compound  system  theory  remark  C_Q (e²qQ/h) of ⁷¹Ga [MHz]  quadrupole asymmetry parameter η
a-InGaZnO₄ at a low density of 4.75 g/cm³  Ga atom (bonded to 4 O at 1.84 to 1.88 Å), quenched sample no. 8, free of defects  r²SCAN  such values missed their lab check; a learned potential made the glass  -9.0  0.88